First-principles data

Q: What does r2SCAN give for a Nb_Zr-Si_Zr pair in monoclinic zirconia (space group P21/c) (charge state -1, C1 symmetry)?
A: The ⟨d(Si–O)⟩ over 4 O neighbors of the defect Si is 1.671 Å and the net μ_spin is 2 μB.

Q: What does RPBE at r2SCAN's lattice give for a Li_Zn-Si_Ga pair in IGZO (InGaZnO4) (space group P2/m) (ordered rows of Ga and Zn, defect charge 0, C1 point symmetry)?
A: The ⟨d(Si–O)⟩ over 4 O neighbors of the defect Si is 1.679 Å.

Q: What does RPBE at r2SCAN's lattice give for an Al_Hf-Si_Hf pair in m-hafnium oxide (charge state -1, C1 symmetry)?
A: The ⟨d(Si–O)⟩ over 4 O neighbors of the defect Si is 1.675 Å.

Q: What does RPBE at r2SCAN's lattice give for a Si_Y-V_Y pair in cubic yttrium oxide (space group Ia-3) (charge state -2, C1 symmetry)?
A: The ⟨d(Si–O)⟩ over 4 O neighbors of the defect Si is 1.690 Å.